{"compound": "bare NiSi (010) substrate (Pnma axes, b < a, c)", "system": "W atom (in Cl4W; bonded to 4 Cl, and to Si and Ni of the surface) of reacted WCl5 (split into Cl4W (on Ni and Si) and Cl (on Si)), coverage 0.89 per nm²", "method": "r2SCAN+rVV10", "remark": "the thin slab distorts; the surface is metastable, as it has a lower form; other products may be lower", "minimum W–Cl bond length [angstrom]": 2.27, "maximum W–Cl bond length [angstrom]": 2.61, "length of the W-Si bond to the substrate [angstrom]": 2.40, "length of the W-Ni bond to the substrate [angstrom]": 2.83, "vertical position with respect to the top non-H surface atom prior to adsorption [angstrom]": 2.4}